First-principles data

ScFe2Si2 (#57), NSP calculation; DFT (r2SCAN); energy of formation: -0.43 eV/atom
ThHfPt2 (#62), NSP calculation; DFT (r2SCAN); energy of formation: -1.23 eV/atom
KFeS2 (#122); DFT (PBE); energy of formation: -0.78 eV/atom
CoAsTe (#61); DFT (r2SCAN); energy of formation: -0.22 eV/atom
NaTi6H2Cl14 (P-3m1); r²SCAN+rVV10; energy of formation: -1.73 eV/atom
Li2ZnPb (#216); DFT (r2SCAN); energy of formation: -0.27 eV/atom
FeGe2Te3 (#8); DFT (r2SCAN); energy of formation: 0.06 eV/atom
Ba5Fe11O20(BO3) (#1); DFT (r2SCAN); energy of formation: -2.17 eV/atom
ThCuPO (#129); r²SCAN+rVV10; energy of formation: -2.21 eV/atom
Cs2UCl6 (P-3m1); r²SCAN+rVV10; energy of formation: -2.38 eV/atom; vs experimental value: formation enthalpy -476.7 kcal/mol (298 K, solution calorimetry)
YAcCl6 (#174); r²SCAN+rVV10; energy of formation: -2.80 eV/atom
Pt3Ge (P4/mbm); DFT (r2SCAN); energy of formation: -0.28 eV/atom
Pr2NiScO6 (#14); DFT (r2SCAN); energy of formation: -3.08 eV/atom
CsNiInF6 (#216); r²SCAN+U; energy of formation: -2.66 eV/atom
K2PdICl4 (#14); HSEsol; energy of formation: -1.30 eV/atom
Fe3VO6 (P-1); r²SCAN+U; energy of formation: -1.86 eV/atom
KNi2F6 (I-4m2); hybrid DFT (HSE06); energy of formation: -2.34 eV/atom
Ti2W2Os2Si3 (#46); DFT (PBE); energy of formation: -0.51 eV/atom
KCr3Se3S2 (#12); DFT (PBE); energy of formation: -0.75 eV/atom
Y5P4 (#87); DFT (r2SCAN); energy of formation: -1.66 eV/atom
KSbSe2 (#15); DFT (PBE); energy of formation: -0.72 eV/atom
LiCoS2 (P-3m1); DFT (PBE); energy of formation: -0.77 eV/atom
K2SnCl6 (#14); r²SCAN+rVV10; energy of formation: -1.79 eV/atom; vs experimental value: K2SnCl6 (Fm-3m): formation enthalpy -1477 kJ/mol, or -1.7009 eV/atom (298 K)
Sr2CoSbO6 (#2); DFT (PBE); energy of formation: -1.91 eV/atom
KNiF5 (#4); DFT (r2SCAN); energy of formation: -2.19 eV/atom
Nb3Al2C (#213); r²SCAN+rVV10; energy of formation: -0.56 eV/atom
Zr3Pt4 (#148); DFT (r2SCAN); energy of formation: -1.16 eV/atom
MgGa2Te4 (#166); r²SCAN+rVV10; energy of formation: -0.55 eV/atom
Hg(CN)2 (#122); r²SCAN+rVV10; energy of formation: 0.57 eV/atom; vs experimental value: formation enthalpy 62.5 kcal/mol, or 0.542 eV/atom (298 K)
Pt2SCl2 (#119), NSP calculation; DFT (PBE); energy of formation: -0.49 eV/atom
Cs2TcBr5 (#123); r²SCAN+rVV10; energy of formation: -1.32 eV/atom
Li2TcO3 (#12); DFT (r2SCAN); energy of formation: -2.01 eV/atom